DFT results

With r²SCAN + SOC, we obtain for As₂K₂MgYb (P-4m2, tetragonal) a hole-band spin splitting of 36 meV and a magnitude of the conduction-band spin splitting of 0.00 meV. Calculations on N₃NbSr₃ (P6₃/m, hexagonal) with r²SCAN + SOC yield a hole-band spin splitting of 0.00 meV, a valence-band spin-splitting coefficient α of 0.00 eV Å, a magnitude of the conduction-band spin splitting of 0.00 meV and a linear spin-splitting coefficient of the conduction band of 0.00 eV Å. Calculations on H₄PbSe (Cmcm, orthorhombic) with r²SCAN + SOC yield a hole-band spin splitting of 0.00 meV, a valence-band spin-splitting coefficient α of 0.00 eV Å, a magnitude of the conduction-band spin splitting of 0.00 meV and a linear spin-splitting coefficient of the conduction band of 0.00 eV Å. Calculations on O₂₁Se₆Sr₄V₂ (Fdd2, orthorhombic) with r²SCAN + SOC yield a hole-band spin splitting of 0.00 meV and a magnitude of the conduction-band spin splitting of 8 meV. With r²SCAN + SOC, we obtain for AgAlF₆Sr (P-31c, trigonal) a hole-band spin splitting of 0.00 meV, a valence-band spin-splitting coefficient α of 0.00 eV Å, a magnitude of the conduction-band spin splitting of 0.00 meV and a linear spin-splitting coefficient of the conduction band of 0.00 eV Å. With r²SCAN + SOC, we obtain for GaLaO₅Ti (C2/c, monoclinic) a hole-band spin splitting of 0.00 meV, a valence-band spin-splitting coefficient α of 0.00 eV Å, a magnitude of the conduction-band spin splitting of 0.00 meV and a linear spin-splitting coefficient of the conduction band of 0.00 eV Å. Calculations on F₈Hg₂KTl (P2/m, monoclinic) with r²SCAN + SOC yield a hole-band spin splitting of 0.00 meV, a valence-band spin-splitting coefficient α of 0.00 eV Å, a magnitude of the conduction-band spin splitting of 0.00 meV and a linear spin-splitting coefficient of the conduction band of 0.00 eV Å. Calculations on CdI (P-3m1) with r²SCAN + SOC yield a hole-band spin splitting of 0.00 meV, a valence-band spin-splitting coefficient α of 0.00 eV Å, a magnitude of the conduction-band spin splitting of 0.00 meV and a linear spin-splitting coefficient of the conduction band of 0.00 eV Å. With r²SCAN + SOC, we obtain for Rb₂HPO₄·2H₂O (P2₁/c, monoclinic) a hole-band spin splitting of 0.00 meV, a valence-band spin-splitting coefficient α of 0.00 eV Å, a magnitude of the conduction-band spin splitting of 0.00 meV and a linear spin-splitting coefficient of the conduction band of 0.00 eV Å. With r²SCAN + SOC, we obtain for Nb₂O₁₄S₃ (Pna2₁, orthorhombic) a hole-band spin splitting of 0.00 meV and a magnitude of the conduction-band spin splitting of 0.00 meV. With r²SCAN + SOC, we obtain for Hg₂O₈Pt₃ (R-3m, rhombohedral) a hole-band spin splitting of 0.00 meV, a valence-band spin-splitting coefficient α of 0.00 eV Å, a magnitude of the conduction-band spin splitting of 0.00 meV and a linear spin-splitting coefficient of the conduction band of 0.00 eV Å. With r²SCAN + SOC, we obtain for ZnSbF7 (Imma) a hole-band spin splitting of 0.00 meV, a valence-band spin-splitting coefficient α of 0.00 eV Å, a magnitude of the conduction-band spin splitting of 0.00 meV and a linear spin-splitting coefficient of the conduction band of 0.00 eV Å.